DFT results

We ran r2SCAN meta-GGA on HfSn3 [Pmmm] and found that its total magnetic moment per atom is 0.00 μB/atom.
We ran r2SCAN meta-GGA on Sc2InN3 [P4/nmm] and found that its total magnetic moment per atom is 0.00 μB/atom.